{"compound": "tetragonal Na2SrP4O12", "space_group": "P4/nbm", "method": "DFT-r2SCAN", "magnetic moment [Bohr magnetons per atom]": 0.00}
{"compound": "orthorhombic NiPtS2", "space_group": "Pmmm", "method": "r2SCAN+rVV10", "V/N [Å3/atom]": 16.9}